DFT results

## Mn16Ni47B [I4/mmm]
DFT (r2SCAN) results
calculated density: 8.54 g cm⁻³
energy relative to the most stable decomposition products: 26 meV per atom
E_coh: 4.51 eV atom⁻¹
DOS(EF): 0.47 per eV per atom

## Fe12Sb2O21 [P2/c]
r2SCAN+U results
calculated density: 5.37 g cm⁻³
energy relative to the most stable decomposition products: 25 meV per atom

## Sm₄RhSn₄ intermetallic [C2/m, no. 12]
DFT-PBEsol results
calculated density: 8.41 g cm⁻³
energy relative to the most stable decomposition products: 20 meV per atom
DOS(EF): 0.61 per eV per atom

## Cu4Te2BrCl [I-42m]
DFT (r2SCAN) results
calculated density: 5.63 g cm⁻³
energy relative to the most stable decomposition products: 33 meV per atom
E_coh: 3.11 eV atom⁻¹
DOS(EF): 0.30 per eV per atom

## alpha-cobalt pyrophosphate [P2₁/c, no. 14]
r2SCAN+U results
calculated density: 3.98 g cm⁻³
energy relative to the most stable decomposition products: -14 meV per atom

## lithium tantalum tungsten oxide Li₇Ta₇WO₂₄ [R3, no. 146]
DFT (r2SCAN) results
calculated density: 7.45 g cm⁻³
energy relative to the most stable decomposition products: 5 meV per atom
E_coh: 6.54 eV atom⁻¹

## T12-germanium
r2SCAN+rVV10 results
calculated density: 5.19 g cm⁻³
E_coh: 4.01 eV atom⁻¹
lab value: Ge (Fd-3m): cohesive energy 377 kJ/mol; Ge (α, Fd-3m): density 5.32 g/cm³

## hafnium zirconium titanium nitride Hf₄Zr₂TiN₈ [I4/mmm, no. 139]
DFT (r2SCAN) results
calculated density: 9.75 g cm⁻³
energy relative to the most stable decomposition products: 22 meV per atom
E_coh: 7.22 eV atom⁻¹
DOS(EF): 0.24 per eV per atom

## Fe₉Sn₅ intermetallic [P6̄m2, no. 187]
DFT (r2SCAN) results
calculated density: 8.21 g cm⁻³
energy relative to the most stable decomposition products: 81 meV per atom
E_coh: 4.07 eV atom⁻¹
DOS(EF): 0.44 per eV per atom

## manganese aluminum silicide Mn₄Al₅Si₃ [Cm, no. 8]
DFT (r2SCAN) results
calculated density: 4.99 g cm⁻³
energy relative to the most stable decomposition products: 67 meV per atom
E_coh: 3.98 eV atom⁻¹
DOS(EF): 0.21 per eV per atom

## platinum germanide Pt₈Ge [I4/mmm, no. 139]
DFT (r2SCAN) results
calculated density: 19.82 g cm⁻³
energy relative to the most stable decomposition products: 52 meV per atom
E_coh: 5.57 eV atom⁻¹
DOS(EF): 1.09 per eV per atom

## ordered In₀.₅Al₀.₅P [P4̄m2, no. 115]
DFT (r2SCAN) results
calculated density: 3.68 g cm⁻³
energy relative to the most stable decomposition products: 14 meV per atom
E_coh: 3.74 eV atom⁻¹